First-principles data

Calculations on the short-circuited Pt/BaTiO3/Pt heterostructure (tetragonal P4mm film, all layers (001)-oriented) (17 cation planes thick, ending in TiO2, at -1% biaxial strain, fcc Pt strained to fit the film, abrupt single-domain model, planes counted from the interface that the polarization points away from) with r2SCAN+rVV10 (remark: not checked against measurements) yield an out-of-plane polar cation-anion offset in cation plane 7 of 0.14 Å, an out-of-plane polar cation-anion offset in cation plane 8 of 0.12 Å, an out-of-plane polar cation-anion offset in cation plane 9 of 0.14 Å, an out-of-plane polar cation-anion offset in cation plane 10 of 0.12 Å, an out-of-plane polar cation-anion offset in cation plane 11 of 0.14 Å and an out-of-plane polar cation-anion offset in cation plane 12 of 0.12 Å.
With r2SCAN+rVV10, we obtain for a short-circuited thin-film capacitor of (001)-oriented P4mm BaTiO3 contacted by the SrO planes of two SrRuO3(001) electrodes (25 cation planes thick, ending in TiO2, cubic perovskite SrRuO3 strained to fit the film, abrupt single-domain model, planes counted from the interface that the polarization points away from) (remark: not checked against measurements) an out-of-plane polar cation-anion offset in cation plane 7 of 0.11 Å, an out-of-plane polar cation-anion offset in cation plane 8 of 0.09 Å, an out-of-plane polar cation-anion offset in cation plane 9 of 0.11 Å, an out-of-plane polar cation-anion offset in cation plane 10 of 0.09 Å, an out-of-plane polar cation-anion offset in cation plane 11 of 0.11 Å and an out-of-plane polar cation-anion offset in cation plane 12 of 0.09 Å.
Calculations on a hexagonal wurtzite AlN(0001) slab between the Ni-terminated (001) surfaces of two NiAl electrodes shorted together (8-cation-layer film, NiAl (CsCl structure) strained to the film lattice, abrupt monodomain model, polarization pointing from the first layer to the last) with r2SCAN+rVV10 (remark: not checked against measurements; the electrode is strained by up to 6.0%) yield an out-of-plane polar cation-anion offset in cation plane 7 of 0.58 Å and an out-of-plane polar cation-anion offset in cation plane 8 of 0.63 Å.
With r2SCAN+rVV10, we obtain for the short-circuited V/PbTiO3/V heterostructure (tetragonal P4mm film, all layers (001)-oriented) (17 cation planes thick, ending in PbO, bcc V strained to fit the film, abrupt single-domain model, planes counted from the interface that the polarization points away from) (remark: not checked against measurements; the electrode is strained by up to 7.9%) an out-of-plane polar cation-anion offset in cation plane 7 of 0.51 Å, an out-of-plane polar cation-anion offset in cation plane 8 of 0.36 Å, an out-of-plane polar cation-anion offset in cation plane 9 of 0.51 Å, an out-of-plane polar cation-anion offset in cation plane 10 of 0.36 Å, an out-of-plane polar cation-anion offset in cation plane 11 of 0.50 Å and an out-of-plane polar cation-anion offset in cation plane 12 of 0.36 Å.
With r2SCAN+rVV10, we obtain for a metal–ferroelectric–metal stack (P4mm PbTiO3 (001) film, RuAl (001) electrodes with Ru termination, short-circuited) (ferroelectric thickness 17 cation layers, PbO terminal planes, CsCl-structure RuAl contacts strained to match the film, ideally abrupt interfaces, one domain, first layer next to the electrode that P points away from) (remark: not checked against measurements; the electrode is strained by up to 8.0%) an out-of-plane polar cation-anion offset in cation plane 7 of 0.50 Å, an out-of-plane polar cation-anion offset in cation plane 8 of 0.36 Å, an out-of-plane polar cation-anion offset in cation plane 9 of 0.50 Å, an out-of-plane polar cation-anion offset in cation plane 10 of 0.36 Å, an out-of-plane polar cation-anion offset in cation plane 11 of 0.50 Å and an out-of-plane polar cation-anion offset in cation plane 12 of 0.36 Å.
Calculations on an MFM capacitor of tetragonal (P4mm) KNbO3 (001) with its VN(001) top and bottom electrodes shorted (17 cation planes thick, ending in NbO2, rock-salt VN strained to fit the film, abrupt single-domain model, planes counted from the interface that the polarization points away from) with r2SCAN+rVV10 (remark: not checked against measurements) yield an out-of-plane polar cation-anion offset in cation plane 7 of 0.16 Å, an out-of-plane polar cation-anion offset in cation plane 8 of 0.10 Å, an out-of-plane polar cation-anion offset in cation plane 9 of 0.15 Å, an out-of-plane polar cation-anion offset in cation plane 10 of 0.09 Å, an out-of-plane polar cation-anion offset in cation plane 11 of 0.14 Å and an out-of-plane polar cation-anion offset in cation plane 12 of 0.08 Å.
With r2SCAN+rVV10, we obtain for a w-Al0.67Sc0.33N(0001) capacitor (Pt(111) electrodes, shorted, V = 0) (8 cation planes thick, ordered alloy with zigzag chains of the rarer cation, fcc Pt strained to fit the film, single domain, with 1 N added for each outermost cation at its top interface, polarized toward the top interface, planes counted from the interface that the polarization points away from) (remark: not checked against measurements) an out-of-plane polar cation-anion offset in cation plane 7 of 0.50 Å and an out-of-plane polar cation-anion offset in cation plane 8 of 0.52 Å.
With r2SCAN+rVV10, we obtain for the short-circuited Ir/BaTiO3/Ir heterostructure (tetragonal P4mm film, all layers (001)-oriented) (17 cation planes thick, ending in TiO2, fcc Ir strained to fit the film, abrupt single-domain model, planes counted from the interface that the polarization points away from) (remark: not checked against measurements) an out-of-plane polar cation-anion offset in cation plane 7 of 0.09 Å, an out-of-plane polar cation-anion offset in cation plane 8 of 0.07 Å, an out-of-plane polar cation-anion offset in cation plane 9 of 0.09 Å, an out-of-plane polar cation-anion offset in cation plane 10 of 0.07 Å, an out-of-plane polar cation-anion offset in cation plane 11 of 0.09 Å and an out-of-plane polar cation-anion offset in cation plane 12 of 0.07 Å.
Calculations on a wurtzite AlN(0001) thin film sandwiched between CoSi2(110) electrodes under short-circuit conditions (8 cation planes thick, fluorite-type CoSi2 strained to fit the film, abrupt single-domain model, planes counted from the interface that the polarization points away from) with r2SCAN+rVV10 (remark: not checked against measurements) yield an out-of-plane polar cation-anion offset in cation plane 7 of 0.60 Å and an out-of-plane polar cation-anion offset in cation plane 8 of 0.63 Å.
Calculations on the short-circuited Pd/PbTiO3/Pd heterostructure (tetragonal P4mm film, all layers (001)-oriented) (17 cation planes thick, ending in TiO2, fcc Pd strained to fit the film, abrupt single-domain model, planes counted from the interface that the polarization points away from) with r2SCAN+rVV10 (remark: not checked against measurements) yield an out-of-plane polar cation-anion offset in cation plane 7 of 0.27 Å, an out-of-plane polar cation-anion offset in cation plane 8 of 0.35 Å, an out-of-plane polar cation-anion offset in cation plane 9 of 0.27 Å, an out-of-plane polar cation-anion offset in cation plane 10 of 0.36 Å, an out-of-plane polar cation-anion offset in cation plane 11 of 0.27 Å and an out-of-plane polar cation-anion offset in cation plane 12 of 0.35 Å.
Calculations on a metal–ferroelectric–metal stack (P4mm PbTiO3 (001) film, RhAl (001) electrodes with Rh termination, short-circuited) (ferroelectric thickness 17 cation layers, TiO2 terminal planes, CsCl-structure RhAl contacts strained to match the film, ideally abrupt interfaces, one domain, first layer next to the electrode that P points away from) with r2SCAN+rVV10 (remark: not checked against measurements; the electrode is strained by up to 7.8%) yield an out-of-plane polar cation-anion offset in cation plane 7 of 0.27 Å, an out-of-plane polar cation-anion offset in cation plane 8 of 0.35 Å, an out-of-plane polar cation-anion offset in cation plane 9 of 0.27 Å, an out-of-plane polar cation-anion offset in cation plane 10 of 0.35 Å, an out-of-plane polar cation-anion offset in cation plane 11 of 0.27 Å and an out-of-plane polar cation-anion offset in cation plane 12 of 0.35 Å.
Calculations on a w-Zn0.67Mg0.33O(0001) capacitor (Pt(111) electrodes, shorted, V = 0) (single-domain ordered alloy film of 8 cation planes, less abundant cation in zigzag chains, atomically sharp contacts to fcc platinum strained to the film, first plane at the interface P points away from) with r2SCAN+rVV10 (remark: not checked against measurements) yield an out-of-plane polar cation-anion offset in cation plane 7 of 0.62 Å and an out-of-plane polar cation-anion offset in cation plane 8 of 0.68 Å.